Within HSE06 hybrid DFT, RuCo2Ni2Si10 (space group R3m, #160) (-2.4% biaxial strain in the (0001) plane) is found to have a calculated Eg of 0.00 eV.

ferroelectric orthorhombic hafnia (-2.25% uniaxial strain along [001], other dimensions held) was studied in B1WC, where its calculated Eg equals 5.89 eV. In experiments on unstrained HfO2 (phase not stated), the band gap is 5.68 eV (approximate value).

ordered Hg0.5Zn0.5O (space group R-3m, #166) (-2.4% biaxial strain in the (10-10) plane, other dimensions held) was studied in DD-r2SCANH, where its calculated minimum vertical band gap equals 3.044 eV.

Within HSE06 hybrid DFT, Cs2Cd2PBi (space group P4mm) is found to have a calculated Eg of 0.45 eV.